Simulation summary

Cs2In3Br9 (space group P-3m1, trigonal) was studied in r2SCAN+rVV10, where its computed bandgap energy equals 1.31 eV.